hybrid DFT (HSE06) run on corundum (Al2O3), Tc replacing Al, charge +1, spin 3/2, about C3 symmetry, nucleus: Al with 6 O at 1.85 to 1.98 Å, 3.52 Å from the atom with the most spin, mean of 3 alike (remark: the isotropic part lacks core polarization) finished: principal ²⁷Al hyperfine value (smallest in size) = 1.78 MHz, principal ²⁷Al hyperfine value (middle in size) = 1.85 MHz, principal ²⁷Al hyperfine value (largest in size) = 3.64 MHz
hybrid DFT (HSE06) run on w-AlN, Na replacing Al, charge 0, spin 1, about Cs symmetry, nucleus: Al with 4 N at 1.87 to 1.88 Å, 1.88 Å from the atom with the most spin, mean of 2 alike (remark: the isotropic part lacks core polarization) finished: principal ²⁷Al hyperfine value (smallest in size) = -13.6 MHz, principal ²⁷Al hyperfine value (middle in size) = -15.0 MHz, principal ²⁷Al hyperfine value (largest in size) = -15.3 MHz